First-principles data

crystal; symmetry; functional; remark; enthalpy of formation [eV/atom]
InGaO3; R-3; vdW-DF-C09; doubtful: it includes the strain energy of another functional's geometry; -1.88